Computed values

4H-carborundum in P63mc, #186, Ta_i center, total spin moment of 1 μB in the +4 charge state and 0 μB in the +3 charge state
functional: HISS
remark: the same atoms are lower as another defect; an unsure charge correction; such values missed their lab check
Franck–Condon energy EFC in final charge state +4, from the ground-state geometry of initial charge state +3: 0.49 eV
Huang–Rhys factor in charge state +4, starting from the geometry of charge state +3: 19
ħΩ (charge +4, +4/+3 configuration coordinate): 23 meV
Franck–Condon energy EFC in final charge state +3, from the ground-state geometry of initial charge state +4: 0.55 eV
Huang–Rhys factor in charge state +3, starting from the geometry of charge state +4: 19
ħΩ (charge +3, +4/+3 configuration coordinate): 25 meV